Computed values

Calculations on a film of orthorhombic SrZnO2(001) on rhombohedral KTbS2(0001), coincidence cell 2 with r²SCAN+rVV10 yield an ideal work of separation (W_sep) of 0.331 J m-2, a shortest nearest-neighbor distance across the interface of 2.67 angstrom and an interfacial dipole of 0.598 eV. Calculations on Y3Zr2N4 (P-3m1) with r2SCAN yield a bulk modulus B of 150 GPa. With r²SCAN+rVV10, we obtain for the V2C(110)–Sc(0001) interface a separation work of 3.69 J m-2, a work of adhesion W_ad (at most 2γ_metal) of 3.00 J m-2, a wetting angle θ of 0 ° and an interfacial separation of 1.72 angstrom. With HSE06+SOC, we obtain for the InGaAs (In fraction 0.1875)/Al0.5625Ga0.4375As0.875Sb0.125 heterojunction grown on GaAs(001) a conduction band step from In0.1875Ga0.8125As to Al0.5625Ga0.4375As0.875Sb0.125 of 0.481 eV, a valence band step from Al0.5625Ga0.4375As0.875Sb0.125 to In0.1875Ga0.8125As of 0.144 eV, a theoretical bandgap of In0.1875Ga0.8125As of 1.03 eV and a theoretical bandgap of Al0.5625Ga0.4375As0.875Sb0.125 of 1.66 eV. Calculations on a film of rhombohedral Ca2AsI(10-11) on tetragonal CuInS2(110) with r²SCAN+rVV10 yield an ideal work of separation (W_sep) of 0.646 J m-2, a shortest nearest-neighbor distance across the interface of 2.66 angstrom and an interfacial dipole of -1.17 eV. With r²SCAN+rVV10, we obtain for Pnma BaCl2(001) on Pm-3m SrTiO3(100) an ideal work of separation (W_sep) of 0.784 J m-2, a shortest nearest-neighbor distance across the interface of 2.45 angstrom and an interfacial dipole of -0.213 eV. Calculations on a tetragonal Ti2N(110)/cubic spinel ZnAl2S4(111) Schottky contact with r²SCAN+rVV10 with HSE06 band edges (remark: this method failed a lab check: a barrier's change between two metals on one substrate) yield an electron barrier height of 0.672 eV and a hole barrier height of 2.74 eV. Calculations on Y2Fe2C3 (C2/m) with r2SCAN yield a largest local moment of 1.72 μ_B, a magnetic polarization J of 0.00 T, a modulus of the electron spin polarization P(E_F) of 0.00 % and a magnetic energy difference ΔE = E_other − E_FM (lowest-energy other order) of -95 meV per magnetic atom. With r2SCAN, we obtain for MoSi2 on Ga2AsSb(110) a specific interfacial energy of 1.62 J m-2. Calculations on a film of hexagonal Nd(0001) on body-centered cubic W(110) with r²SCAN+rVV10 yield an ideal work of separation (W_sep) of 3.27 J m-2, a shortest nearest-neighbor distance across the interface of 2.91 angstrom and a contact potential of -1.60 eV. Calculations on a film of tetragonal Hf3Te2(001) on D03-ordered Fe3Al(100) with r²SCAN+rVV10 yield an ideal work of separation (W_sep) of 1.16 J m-2, a shortest nearest-neighbor distance across the interface of 2.55 angstrom and a contact potential of 0.0287 eV. Calculations on a film of cubic AlP(111)A on InSe(0001) (P-6m2) with r²SCAN+rVV10 yield an ideal work of separation (W_sep) of 0.604 J m-2, a shortest nearest-neighbor distance across the interface of 2.22 angstrom and an interfacial dipole of -0.214 eV. With r²SCAN+rVV10 with HSE06 band edges, we obtain for a trigonal SrSb2O6(10-11)/monoclinic Nb2O5(100) junction a valence band step from Nb2O5 to SrSb2O6 of -0.642 eV and a conduction band step from Nb2O5 to SrSb2O6 of 0.106 eV. Calculations on an orthorhombic Ca3SiO(100)/tetragonal Ga2AsP(100) [zincblende (110)] junction with r²SCAN+rVV10 with HSE06 band edges yield a valence band step from Ga2AsP to Ca3SiO of 0.500 eV and a conduction band step from Ga2AsP to Ca3SiO of -0.706 eV. With r²SCAN+rVV10 with HSE06 band edges, we obtain for a cubic Cu3TaSe4(100)/kesterite-type Cu2ZnSnS4(001) junction a valence band step from Cu2ZnSnS4 to Cu3TaSe4 of -0.978 eV and a conduction band step from Cu2ZnSnS4 to Cu3TaSe4 of 0.0874 eV. Calculations on a film of tetragonal Sn(100) on MAX-phase Zr2InN(0001), coincidence cell 2 with r²SCAN+rVV10 yield an ideal work of separation (W_sep) of 3.56 J m-2, a shortest nearest-neighbor distance across the interface of 3.04 angstrom and a contact potential of -0.353 eV. Calculations on a film of cubic V3Sn(100) on hexagonal YGa2(0001), coincidence cell 2 with r²SCAN+rVV10 yield an ideal work of separation (W_sep) of 2.89 J m-2, a shortest nearest-neighbor distance across the interface of 2.52 angstrom and a contact potential of -0.602 eV. With r2SCAN, we obtain for Sr2CaMoO6 (P21/c) (partner: Ag(001), face: (1 1 -1)) a r2SCAN work of adhesion to Ag(001) of 0.55 J m-2 and a wetting ratio with the silver (001) surface calculated using the r²SCAN meta-GGA of 0.27. Calculations on a cubic BaSe(100)/monoclinic Sc2Si2O7(010) junction with r²SCAN+rVV10 with HSE06 band edges yield a valence band step from Sc2Si2O7 to BaSe of 3.05 eV and a conduction band step from Sc2Si2O7 to BaSe of -0.666 eV. Calculations on a Zr5GaSn3(0001) slab (P63/mcm) with r2SCAN yield an E_surf of 1.70 J m-2. Calculations on SnGe7 (P-43m) with r2SCAN yield a net magnetic moment μ of 0.00 μ_B/atom. With r²SCAN+rVV10 with HSE06 band edges, we obtain for a cubic SrF2(110)/tetragonal CuGaSe2(101) junction, coincidence cell 2 a valence band step from CuGaSe2 to SrF2 of -4.50 eV and a conduction band step from CuGaSe2 to SrF2 of 3.20 eV. Calculations on I4/m Ta4N5(100) on C2/m BiSe2(10-1) with r²SCAN+rVV10 yield a shortest nearest-neighbor distance across the interface of 2.44 angstrom. Calculations on a hexagonal MoN(11-20)/orthorhombic PdF4(100) Schottky contact with r²SCAN+rVV10 with HSE06 band edges (remark: this method failed a lab check: a barrier's change between two metals on one substrate) yield an electron barrier height of 0.964 eV and a hole barrier height of 1.99 eV.